surface reaction SiH$_{2}$F_ads → SiHF_ads + H_ads on CoSi(100), Co/Si termination
functional: harmonic transition-state theory on optB88-vdW//rev-vdW-DF2
remark: the same calculation in rev-vdW-DF2 missed its lab check on barriers
log10(k$_{1}$/s⁻¹), forward step, T = 200 °C: 10.2
log10(k$_{1}$/s⁻¹), forward step, T = 300 °C: 10.7
log10(k$_{1}$/s⁻¹), forward step, T = 400 °C: 11.1
log10(k$_{rev}$/s⁻¹) at 300 °C, per site at unit coverages: 13.0